First-principles data

Cd4SO3 (P-43m) by r2SCAN+rVV10 (remark: doubtful: it includes the strain energy of another functional's geometry) -> mixing enthalpy with respect to F-43m CdS and F-43m CdO 42.41 meV/atom